First-principles data

compound; space group; theory; remark; m_h* (harmonic average over directions) [m₀]
Na2LaSbTe2S2; P2/m; r2SCAN; doubtful; 0.481